Simulation summary

MEAM (force field) run on Pt5Al [C2/m], (100) surface, 5.7 Å film finished: specific surface energy = 2.33 J m⁻²
MACE-MPA-0 (machine-learned potential) run on LaNiSnSi(001) slab [Cmcm], 8.6 Å thin film finished: specific surface energy = 0.82 J m⁻²
DFT-LDA run on Ti7Rh [Immm], (010) surface, 11.2 Å film (remark: doubtful: it includes the strain energy of another functional's geometry) finished: specific surface energy = 2.20 J m⁻²
HSEsol run on Nb₃W₄Mo(110) slab [P4mm], 4.5 Å thin film (remark: doubtful: it includes the strain energy of another functional's geometry) finished: specific surface energy = 3.30 J m⁻²
PET-MAD-S 1.6 (machine-learned potential) run on CsIrS2 [P63/mmc], (11-20) surface, 9.4 Å film finished: specific surface energy = 0.69 J m⁻²
r2SCAN meta-GGA run on Fe₅CoPt₄(110) slab [Pmmm], 6.5 Å thin film (remark: doubtful: this method may have relaxed the cell to another structure than the given one) finished: specific surface energy = 1.86 J m⁻²
r2SCAN meta-GGA run on Ta₃Al(001) slab [Cmcm], 4.7 Å thin film finished: specific surface energy = 2.41 J m⁻²
PET-OMat-S (machine-learned potential) run on full-Heusler ScPd₂Sn(110) slab, 9.2 Å thin film finished: specific surface energy = 1.04 J m⁻²
r2SCAN meta-GGA run on MnAgZn(110) slab [P4/nmm], 5.9 Å thin film finished: specific surface energy = 1.60 J m⁻²
MACE-MPA-0 (machine-learned potential) run on YScO₂(101̄0) slab [R3̄m], 10.2 Å thin film finished: specific surface energy = 0.59 J m⁻²
rev-vdW-DF2 run on ScZrGe [P4/nmm], (001) surface, 7.5 Å film (remark: doubtful: it includes the strain energy of another functional's geometry) finished: specific surface energy = 1.11 J m⁻²
DFT-LDA run on Y2ZrAs3 [I4/mmm], (100) surface, 8.0 Å film (remark: doubtful: it includes the strain energy of another functional's geometry) finished: specific surface energy = 1.52 J m⁻²
MS1 run on RhPd₂In₆(0001) slab [P3̄m1], 10.8 Å thin film (remark: doubtful: it includes the strain energy of another functional's geometry) finished: specific surface energy = 0.79 J m⁻²
optB88-vdW run on Mg₃Y₂Au₄(0001) slab [P3̄m1], 9.5 Å thin film (remark: doubtful: it includes the strain energy of another functional's geometry) finished: specific surface energy = 0.87 J m⁻²
rev-vdW-DF2 run on Au₄Cu(110) slab [I4/mmm], 8.1 Å thin film (remark: doubtful: it includes the strain energy of another functional's geometry) finished: specific surface energy = 1.30 J m⁻² [lab value: Cu0.2Au0.8 (alloy): mean surface energy 1.14 J/m² (1123 K)]
PET-OMat-S (machine-learned potential) run on Ag₂ZnSiS₄(010) slab [Pmn2₁], 13.8 Å thin film finished: specific surface energy = 0.16 J m⁻²
r2SCAN meta-GGA run on VCo₅(010) slab [Cmmm], 10.5 Å thin film (remark: doubtful: it includes the strain energy of another functional's geometry) finished: specific surface energy = 2.63 J m⁻²
PET-MAD-S 1.6 (machine-learned potential) run on SrPdRuGe2 [I-4m2], (100) surface, 8.4 Å film finished: specific surface energy = 1.26 J m⁻²
SCAN+rVV10 run on BiAsS₃(001) slab [Pnma], 19.5 Å thin film (remark: doubtful: it includes the strain energy of another functional's geometry) finished: specific surface energy = 0.26 J m⁻²
r2SCAN+rVV10 run on MgMnAu2 [Fm-3m], (110) surface, 6.8 Å film (remark: doubtful: it includes the strain energy of another functional's geometry) finished: specific surface energy = 1.23 J m⁻²
vdW-DF2 run on SrAg2GeSi [I4mm], (100) surface, 4.4 Å film (remark: doubtful: it includes the strain energy of another functional's geometry) finished: specific surface energy = 0.74 J m⁻²
r2SCAN meta-GGA run on hexagonal La₂O₂S(112̄0) slab, 4.0 Å thin film finished: specific surface energy = 0.90 J m⁻²
r2SCAN meta-GGA run on Zr6Fe7 [R-3m], (10-11) surface, 12.7 Å film (remark: doubtful: it includes the strain energy of another functional's geometry) finished: specific surface energy = 2.12 J m⁻²
rev-vdW-DF2 run on LaCr₂P₂(101) slab [I4/mmm], 3.6 Å thin film (remark: doubtful: it includes the strain energy of another functional's geometry) finished: specific surface energy = 1.76 J m⁻²
r2SCAN meta-GGA run on RbCuO2 [Cmcm], (100) surface, 7.3 Å film finished: specific surface energy = 0.28 J m⁻²
HSE06 hybrid DFT run on CuInS2 [Pna21], (010) surface, 11.6 Å film finished: specific surface energy = 0.43 J m⁻²
LDA (VWN) run on hcp Co(0001) slab, 9.9 Å thin film (remark: doubtful: it includes the strain energy of another functional's geometry) finished: specific surface energy = 2.78 J m⁻² [lab value: Co (β (HCP), P63/mmc): mean surface energy 2.1 J/m²]
WC run on SrHOBr(112̄0) slab [P6₃mc], 8.3 Å thin film finished: specific surface energy = 0.49 J m⁻²
r2SCAN meta-GGA run on SrAg₂Te₂(101̄1) slab [P3̄m1], 10.6 Å thin film finished: specific surface energy = 0.22 J m⁻²
mBEEF run on KTlCl₄(001) slab [I4₁/a], 7.5 Å thin film (remark: doubtful: it includes the strain energy of another functional's geometry) finished: specific surface energy = 0.12 J m⁻²
r2SCAN meta-GGA run on PbClBr(110) slab [Pnma], 7.8 Å thin film finished: specific surface energy = 0.19 J m⁻²
vdW-DF3-opt2 run on NbCu₂(100) slab [I4/mmm], 5.4 Å thin film (remark: doubtful: it includes the strain energy of another functional's geometry) finished: specific surface energy = 2.42 J m⁻²